Calculations on BiInS₂ (R3̄m, no. 166) with PET-OMat-S (machine-learned potential) yield a shear modulus (Hill average) of 17.53 GPa, a Young's modulus (Hill average) of 46.14 GPa, an elastic constant C11 of 70.44 GPa, an elastic constant C12 of 24.73 GPa, an elastic constant C13 of 34.93 GPa and an elastic constant C33 of 48.99 GPa.
Calculations on NiRuY₂ (P4/mmm, no. 123) with MACE-MPA-0 (machine-learned potential) yield a shear modulus (Hill average) of 43.41 GPa, a Young's modulus (Hill average) of 112.4 GPa, an elastic constant C11 of 168.8 GPa, an elastic constant C12 of 49.30 GPa, an elastic constant C13 of 54.19 GPa and an elastic constant C33 of 165.3 GPa.
Calculations on LiHg2GaTe4 (I-42m) with MACE-MPA-0 (machine-learned potential) yield a shear modulus (Hill average) of 11.69 GPa, a Young's modulus (Hill average) of 30.62 GPa, an elastic constant C11 of 36.77 GPa, an elastic constant C12 of 21.74 GPa, an elastic constant C13 of 22.35 GPa and an elastic constant C33 of 34.90 GPa.
Calculations on Be₄Hg₂S₃Se₃ (P3m1, no. 156) with SevenNet-0 (machine-learned potential) yield a shear modulus (Hill average) of 25.31 GPa, a Young's modulus (Hill average) of 66.53 GPa, an elastic constant C11 of 88.95 GPa, an elastic constant C12 of 43.35 GPa, an elastic constant C13 of 38.22 GPa and an elastic constant C33 of 123.4 GPa.
With SevenNet-0 (machine-learned potential), we obtain for Mg₃GeS₄ (I4̄2m, no. 121) (remark: doubtful: the cell is unstable against strain in DFT) a shear modulus (Hill average) of 4.63 GPa, a Young's modulus (Hill average) of 13.41 GPa, an elastic constant C11 of 54.49 GPa, an elastic constant C12 of 39.50 GPa, an elastic constant C13 of 38.26 GPa and an elastic constant C33 of 51.54 GPa.
With PET-OMat-S (machine-learned potential), we obtain for TiCrRu6 (P4/mmm) a shear modulus (Hill average) of 110.3 GPa, a Young's modulus (Hill average) of 286.7 GPa, an elastic constant C11 of 400.1 GPa, an elastic constant C12 of 116.3 GPa, an elastic constant C13 of 196.7 GPa and an elastic constant C33 of 331.7 GPa.
With PET-OMat-S (machine-learned potential), we obtain for Zn₄STe₃ (P3m1, no. 156) a shear modulus (Hill average) of 21.76 GPa, a Young's modulus (Hill average) of 56.32 GPa, an elastic constant C11 of 75.27 GPa, an elastic constant C12 of 35.39 GPa, an elastic constant C13 of 23.10 GPa and an elastic constant C33 of 97.10 GPa.
Calculations on CuScSe₂ (C2/m, no. 12) with r²SCAN yield a shear modulus (Hill average) of 32.22 GPa, a Young's modulus (Hill average) of 82.35 GPa, a Poisson's ratio (Hill average) of 0.278, a longitudinal speed of sound in a polycrystal of 4.440 km/s and a transverse speed of sound in a polycrystal of 2.463 km/s.
Calculations on Al₃Ir₃Zr₂HfMg₃ (Imm2, no. 44) with PBE0 yield a shear modulus (Hill average) of 73.62 GPa, a Young's modulus (Hill average) of 190.9 GPa, a highest zone-centre vibration of the computed cell of 375.8 cm⁻¹, an energy of mixing from MgZrIrAl and MgHfIrAl in the F-43m structure of -0.151 meV/atom, a Poisson's ratio (Hill average) of 0.297 and a longitudinal speed of sound in a polycrystal of 5.252 km/s.
Calculations on half-Heusler SnPtZr with r²SCAN yield a shear modulus (Hill average) of 70.37 GPa, a Young's modulus (Hill average) of 182.0 GPa, an elastic constant C11 of 228.2 GPa, an elastic constant C12 of 105.9 GPa and an elastic constant C44 of 77.31 GPa.
With PET-MAD-S 1.6 (machine-learned potential), we obtain for AgKCsF₅ (Pmmm, no. 47) a shear modulus (Hill average) of 6.39 GPa, a Young's modulus (Hill average) of 17.50 GPa, a highest zone-centre vibration of the computed cell of 516.8 cm⁻¹, a Poisson's ratio (Hill average) of 0.370, a longitudinal speed of sound in a polycrystal of 2.818 km/s and a transverse speed of sound in a polycrystal of 1.279 km/s.
With PET-OMAD-S (machine-learned potential), we obtain for W₂Y₂Se₉ (P1̄, no. 2) a shear modulus (Hill average) of 20.48 GPa, a Young's modulus (Hill average) of 52.10 GPa, a Poisson's ratio (Hill average) of 0.272, a longitudinal speed of sound in a polycrystal of 3.151 km/s, a transverse speed of sound in a polycrystal of 1.764 km/s and an elastic Debye temperature of 201.6 K.
Calculations on TlAgTe (Pnma, no. 62) with PET-OMAD-S (machine-learned potential) yield a shear modulus (Hill average) of 10.04 GPa, a Young's modulus (Hill average) of 27.93 GPa, a Poisson's ratio (Hill average) of 0.391, a longitudinal speed of sound in a polycrystal of 2.492 km/s, a transverse speed of sound in a polycrystal of 1.053 km/s and an elastic Debye temperature of 118.3 K.
With PET-OMat-S (machine-learned potential), we obtain for Al₂InNAs₂ (Cm, no. 8) a shear modulus (Hill average) of 39.18 GPa, a Young's modulus (Hill average) of 100.8 GPa, a Poisson's ratio (Hill average) of 0.287, a Vickers hardness (empirical estimate) of 5.916 GPa, a longitudinal speed of sound in a polycrystal of 5.317 km/s and a transverse speed of sound in a polycrystal of 2.906 km/s.
With r²SCAN, we obtain for InCu₂BSe₄ (I4̄, no. 82) a shear modulus (Hill average) of 32.49 GPa, a Young's modulus (Hill average) of 85.22 GPa, a highest zone-centre vibration of the computed cell of 520.9 cm⁻¹, an energy of mixing from CuInSe2 and CuBSe2 in the I-42d structure of 27.13 meV/atom, a Poisson's ratio (Hill average) of 0.311 and a longitudinal speed of sound in a polycrystal of 4.551 km/s.
Calculations on MgSr₂Se₃ (P3̄m1, no. 164) with PET-OMat-S (machine-learned potential) yield a shear modulus (Hill average) of 24.94 GPa, a Young's modulus (Hill average) of 63.29 GPa, an elastic constant C11 of 74.09 GPa, an elastic constant C12 of 32.17 GPa, an elastic constant C13 of 29.81 GPa and an elastic constant C33 of 79.17 GPa.